Simulation summary

- triclinic NiGa2Te4 (space group P1, triclinic), at 300 K: r²SCAN+rVV10 wavenumber below which vibrational modes carry 50% of the heat current 36 cm^-1, wavenumber below which vibrational modes carry 90% of the heat current 65 cm^-1
- Ba2BN2F (space group Pnma): r2SCAN root-mean-square displacement of Ba along one axis at 0 K 0.040 Å, root-mean-square displacement of B along one axis at 0 K 0.061 Å, root-mean-square displacement of N along one axis at 0 K 0.071 Å, root-mean-square displacement of F along one axis at 0 K 0.067 Å